Simulation summary

According to DD-PBE0, N_O in a-InGaZnO4 (cooling rate 3 K/ps) (O site, original bond lengths Zn–O 1.96 Å, Ga–O 2.02 Å, In–O 2.19 and 2.26 Å) (remark: a learned potential made the glass; not checked against measurements, and a related check on crystals missed; one site in one model) has a reaction energy Er for occupying the vacant O site from ½N2 (charge state going from 0 to -1, electron chemical potential at the CBM, negative if downhill) of -0.87 eV and a reaction energy Er for occupying the vacant O site from ½N2 (charge state going from +2 to -1, electron chemical potential at the CBM, negative if downhill) of -1.01 eV.